formula & space group & system & method & remark & theoretical E_gap at the surface [eV] \\
\hline
rhombohedral Bi2Se3 & R-3m & (0001) surface, ending in Se over Bi & r2SCAN+rVV10 & - & 0.62 \\
BaFeN2 & Cmce & (010) surface, ending in Ba over 2 N & r2SCAN & The ionisation energy lies outside the usual range, so it may be wrong & 0.38 \\
15R-SiC & - & (11-20) slab, SiC-terminated, with SiC beneath & r2SCAN & - & 1.13 \\
LaCuZnP2 & #156 & (11-20) slab, LaCuZnP2-terminated, with LaCuZnP2 beneath & r2SCAN & - & 0.26 \\